DFT results

the reaction cyclo[CH(SiI)CHCHCHCH]* → cyclo[CH(Si)CHCHCHCH]* + I* on Si-terminated PtSi(011) (axes b < a < c) | rev-vdW-DF2 (remark: the saddle has no imaginary mode on a rigid slab) | transition-state I–Si bond length for the bond being broken: 2.80 Å | net charge on the adsorbate at the saddle point (Bader partitioning): -0.86 e | ΔE_ZPE‡ for the forward reaction: -0.02 eV
N segregated to the Σ75 (3 -4 0)/(2 -11 10) asymmetric grain boundary (52.2°) in fcc Ir, lowest arrangement found, 3.61 solute atoms per nm² | DFT (r2SCAN) (remark: not checked against measurements; the solute changed the boundary's structure) | segregation energy from its most stable site in bulk Ir, mean per solute atom (negative if bound): -1.98 eV